Calculated properties

formula, space group, method, calculated bandgap energy [eV], experimental value
Ga2MgTe4, No. 82, hybrid DFT (HSE06), 2.25, -
CaCl3Tl, No. 63, hybrid DFT (HSE06), 5.04, -
BaIn2N4Zn2, No. 12, DFT (r2SCAN), 0.59, -
Co2F7, No. 1, r2SCANh, 2.40, -
cubic InP, No. 216, hybrid DFT (HSE06), 1.35, "band gap = 1.42 eV (zincblende, 0 K)"
HfMg2O6Ti, No. 146, an optimally tuned hybrid with spin-orbit coupling, 6.44, -
GeO8TiZr2, No. 121, DFT (r2SCAN), 2.62, -
CuGeI3, No. 156, hybrid DFT (HSE06), 1.46, -